DFT results

Crystal; System; Functional; Remark; Result
H:Si(001)-2×1; "band of the bend of H bonded to two Si (mixed with the bend of SiH bonded to two Si; the higher in wavenumber of 2 such; one mode per cell) at the reacting site after the step H* + H* → H2(g) (with both atoms from the first of two neighbouring top atoms that aren't dimerised (SiH-H and SiH-H); each site atom also has an outer H), cell area 2.4 nm²"; GGA-PBEsol; "not checked against measurements; the product may have lower forms; rough, from few k-points"; IR band intensity per simulation cell (sum over both field directions parallel to the surface) 12 km/mol
low-cristobalite SiO2(101) (single-silanol coverage: 4.9 nm⁻²); band of the symmetric C-H stretch of CH2 bonded to C and Si (one mode per cell) at the reacting site after the step O-H* + Si(nPr)Cl3 → O-Si(nPr)Cl2* + HCl, cell area 1.6 nm²; rev-vdW-DF2; "not checked against measurements; the product may have lower forms"; per-cell infrared absorption intensity for light polarized normal to the surface 0.3 km/mol
hydroxylated (0001) surface of α-Al2O3 at a bridging OH coverage of 15.3 nm⁻²; band of the O-H stretch of weakly hydrogen-bonded OH bonded to two Al and Hf (2 modes per cell) at the reacting site after the step O-H* + O-HfCl3* → (O)2HfCl2* + HCl (earlier: HfCl4 binds at O-H and loses Cl as HCl), cell area 1.4 nm²; GGA-PBEsol; "not checked against measurements; the product may have lower forms"; per-cell infrared absorption intensity for light polarized normal to the surface 51 km/mol
NH2/NH-terminated β-Si3N4(0001) (6.0 NH2 nm⁻², 6.0 NH nm⁻²); "band of the scissor of NH2 bonded to Si (6 modes per cell) at the reacting site before the step N-MoF5* + N2H4 → N-MoF4(NHNH2)* + HF (earlier: MoF6 binds at N-H and loses F as HF; one surface proton had also moved), cell area 1.5 nm²"; rev-vdW-DF2; not checked against measurements; per-cell infrared absorption intensity for light polarized normal to the surface 140 km/mol
4H-SiC(0001), with one OH on each top Si atom; band of the symmetric C-H stretch of CH3 bonded to Si (3 modes per cell) at the reacting site after the step O-H* + SiMe3(NMe2) → O-SiMe3* + HNMe2, 1.0 nm² cell; r2SCAN+rVV10; "not checked against measurements; an idealized termination; the product may have lower forms"; per-cell infrared absorption intensity for light polarized normal to the surface 9.7 km/mol
hydroxylated monoclinic HfO2(-111) slab carrying 2.3 bridging and 2.3 terminal OH groups per square nanometer; band of the rock of CH3 bonded to O (6 modes per cell) at the reacting site after the step O-H* + Hf(OMe)4 → O-Hf(OMe)3* + MeOH, cell area 1.3 nm²; GGA-PBEsol; "not checked against measurements; the product may have lower forms"; per-cell infrared absorption intensity for light polarized normal to the surface 1.1 km/mol